diamond cubic Si, C(Si)–N(i) center, charge -1, Cs symmetry, local vibrational mode: the 5th highest of 5
functional: r²SCAN
harmonic isotope shift ν(¹³C) − ν(¹²C) for substitution of the defect C atom: -17.3 1/cm